Calculated properties

[r²SCAN+rVV10 with independent particles and r²SCAN+rVV10's gap] cesium tin iodide (Cs2SnI6) (Fm-3m, no. 225): independent-particle electronic dielectric constant = 5.31, spread of the absorption onset energy E_onset between polarisations = 0.00 eV
[r²SCAN with independent particles and HSE06's gap] Mg4ScO4N (I4/m, no. 87): independent-particle electronic dielectric constant = 3.59, Abbe number = 38.0, spread of the absorption onset energy E_onset between polarisations = 0.80 eV, maximum theoretical power conversion efficiency (PCE) of a solar absorber layer 500 nm thick = 0.0 %, optical absorption coefficient α at 589 nm = 0.00 per μm
[r²SCAN with independent particles and r²SCAN's gap] Ba2ZrS4 (I4/mmm): independent-particle electronic dielectric constant = 6.81
[r²SCAN+rVV10 with independent particles and r²SCAN+rVV10's gap] indium gallium sulfide (InGaS2) (P2_1/m, no. 11): independent-particle electronic dielectric constant = 6.87, spread of the absorption onset energy E_onset between polarisations = 1.32 eV
[r²SCAN with independent particles and HSE06's gap] AgSiF5 (I-4), gap: HSE06, wavelength: 589, thickness: 500: independent-particle electronic dielectric constant = 2.12
[r²SCAN with independent particles and HSE06's gap] mercury molybdenum oxide (Hg2Mo2O7) (P-1, no. 2): independent-particle electronic dielectric constant = 4.67, spread of the absorption onset energy E_onset between polarisations = 0.16 eV, optical absorption coefficient α at 589 nm = 0.00 per μm
[r²SCAN+rVV10 with independent particles and HSE06's gap] Cs2PdC2 (P-3m1): independent-particle electronic dielectric constant = 4.89, spread of the absorption onset energy E_onset between polarisations = 0.08 eV, maximum theoretical power conversion efficiency (PCE) of a solar absorber layer 500 nm thick = 9.4 %, optical absorption coefficient α at 589 nm = 0.00 per μm
[an independent-particle absorption spectrum (r²SCAN+D4, shifted to HSE06's gap)] TaNbO2Br4 (P1): independent-particle electronic dielectric constant = 5.39, computed optical absorption edge minus bandgap = 0.36 eV
[r²SCAN+D4 with independent particles and HSE06's gap] HfTi2Se2S4 (Cm, no. 8), gap: HSE06, wavelength: 1350, thickness: 500: independent-particle electronic dielectric constant = 12.99
[r²SCAN with independent particles and HSE06's gap] Sn3O4 (Pccn): independent-particle electronic dielectric constant = 4.69, spread of the absorption onset energy E_onset between polarisations = 0.13 eV, maximum theoretical power conversion efficiency (PCE) of a solar absorber layer 500 nm thick = 2.3 %, optical absorption coefficient α at 589 nm = 0.00 per μm
[r²SCAN with independent particles and HSE06's gap] SnSbSF3 (P1): independent-particle electronic dielectric constant = 4.29, Abbe number = 14.6, spread of the absorption onset energy E_onset between polarisations = 0.55 eV, maximum theoretical power conversion efficiency (PCE) of a solar absorber layer 500 nm thick = 1.1 %, optical absorption coefficient α at 589 nm = 0.00 per μm
[r²SCAN+rVV10 with independent particles and r²SCAN+rVV10's gap] cesium gold antimonide (Cs2AuSb) (Cmcm, no. 63): independent-particle electronic dielectric constant = 7.68, spread of the absorption onset energy E_onset between polarisations = 0.14 eV
[r²SCAN+rVV10 with independent particles and HSE06's gap] SeBr2Cl2 (P2/c, no. 13): independent-particle electronic dielectric constant = 6.11, Abbe number = 5.9, spread of the absorption onset energy E_onset between polarisations = 0.29 eV, maximum theoretical power conversion efficiency (PCE) of a solar absorber layer 500 nm thick = 4.8 %, optical absorption coefficient α at 589 nm = 0.00 per μm
[r²SCAN with independent particles and HSE06's gap] Hg2Sb4O5Br4 (C2, no. 5): independent-particle electronic dielectric constant = 4.59, Abbe number = 12.4, spread of the absorption onset energy E_onset between polarisations = 0.32 eV, maximum theoretical power conversion efficiency (PCE) of a solar absorber layer 500 nm thick = 2.9 %, optical absorption coefficient α at 589 nm = 0.00 per μm
[r²SCAN+rVV10 with independent particles and HSE06's gap] magnesium beryllium chloride (MgBe2Cl6) (C2, no. 5), gap: HSE06, wavelength: 589, thickness: 500: independent-particle electronic dielectric constant = 2.83
[an independent-particle absorption spectrum (r²SCAN, shifted to HSE06's gap)] calcium magnesium nitride (CaMg2N2) (P-3m1, no. 164): independent-particle electronic dielectric constant = 4.85, Abbe number = 15.1, spread of the absorption onset energy E_onset between polarisations = 0.08 eV, computed optical absorption edge minus bandgap = 0.05 eV
[r²SCAN with independent particles and r²SCAN's gap] strontium magnesium hydride (Sr2MgH6) (P-3m1, no. 164): independent-particle electronic dielectric constant = 4.23, Abbe number = 15.4, spread of the absorption onset energy E_onset between polarisations = 0.24 eV
[r²SCAN+rVV10 with independent particles and HSE06's gap] mercury indium selenide (HgIn2Se2) (P-3m1, no. 164): independent-particle electronic dielectric constant = 8.36, spread of the absorption onset energy E_onset between polarisations = 1.07 eV, maximum theoretical power conversion efficiency (PCE) of a solar absorber layer 500 nm thick = 28.6 %, optical absorption coefficient α at 589 nm = 3.41 per μm
[r²SCAN+rVV10 with independent particles and HSE06's gap] AgI2 (R-3m): independent-particle electronic dielectric constant = 4.77, spread of the absorption onset energy E_onset between polarisations = 0.09 eV, maximum theoretical power conversion efficiency (PCE) of a solar absorber layer 500 nm thick = 4.4 %, optical absorption coefficient α at 589 nm = 0.03 per μm
[r²SCAN+rVV10 with independent particles and r²SCAN+rVV10's gap] Sn2I3Br (R-3m, no. 166): independent-particle electronic dielectric constant = 6.83, spread of the absorption onset energy E_onset between polarisations = 0.48 eV
[r²SCAN with independent particles and G0W0's gap] Ba3Si2O4Te3 (R3m, no. 160): independent-particle electronic dielectric constant = 4.28, Abbe number = 21.9, spread of the absorption onset energy E_onset between polarisations = 0.18 eV, optical absorption coefficient α at 285 nm = 0.86 per μm
[r²SCAN with independent particles and r²SCAN's gap] barium gold oxide (Ba2AuO3) (C2/m, no. 12): independent-particle electronic dielectric constant = 5.66, spread of the absorption onset energy E_onset between polarisations = 0.49 eV
[r²SCAN+rVV10 with independent particles and r²SCAN+rVV10's gap] sodium magnesium zinc phosphide (Na2MgZnP2) (Ibam, no. 72): independent-particle electronic dielectric constant = 7.60, spread of the absorption onset energy E_onset between polarisations = 0.40 eV
[r²SCAN with independent particles and r²SCAN's gap] Sr4N2Te (C2/m, no. 12): independent-particle electronic dielectric constant = 6.11, spread of the absorption onset energy E_onset between polarisations = 1.04 eV